Simulation summary

According to rev-vdW-DF2//r²SCAN+rVV10, the reaction AsH3(g) → AsH2* + H* (dissociative adsorption) at the two atoms of one dimer (bare Ge and bare Ge) on clean Si0.5Ge0.5(001)-(2×1) at the in-plane lattice constant of Si (−2.0% strain) (lateral cell area of 2.36 nm²) (remark: not checked against measurements; one random arrangement of the alloy) has an adsorption energy before reaction (negative if bound) of -0.67 eV and a reaction energy (from the separated reactants to the product) of -1.39 eV.
At the HSE06-D3(BJ)//r²SCAN+rVV10 level, the reaction N-H* + HfCl4 → N-HfCl3* + HCl (first ligand exchange) on Si(100)-(2×1), NH2 + H on every dimer, non-alternating (all NH2 on the same side of the dimer row) (lateral cell area of 1.18 nm²) (remark: not checked against measurements) shows an adsorption energy before reaction (negative if bound) of -1.98 eV, a reaction energy (from the separated reactants to the separated products) of 0.28 eV, a reaction energy (from the separated reactants to the separated products, at the best site found) of -0.28 eV, a reaction energy (from the separated reactants to the adsorbed products, before desorption) of -0.91 eV and a desorption energy of the gaseous product of 1.19 eV.
At the HSE06-D3(BJ)//r²SCAN+rVV10 with a ωB97M-V cluster correction level, the etch step (*O)3SnF + H2O(g) → (*O)2SnF(OH)···*OH (H2O adding across the Sn-O back bond; Sn in place of the reacting Si atom) on α-cristobalite SiO2(101) surface with 4.9 single silanols/nm² (1.63 nm² slab model) (remark: not checked against measurements) shows an adsorption energy before reaction (negative if bound) of -0.93 eV and a reaction energy (from the separated reactants to the product) of -0.61 eV.
According to RPBE//r²SCAN+rVV10, the ligand transfer F* + SOCl2 → Cl* + SOFCl, which hands Cl to a top Hf atom (originally bonded to 6 F) on HfF4 (100) surface (A = 1.52 nm² per surface cell) (remark: not checked against measurements) has an adsorption energy before reaction (negative if bound) of 0.24 eV, a reaction energy (from the separated reactants to the separated products) of 0.37 eV, a reaction energy (from the separated reactants to the adsorbed products, before desorption) of 0.97 eV and a desorption energy of the gaseous product of -0.60 eV.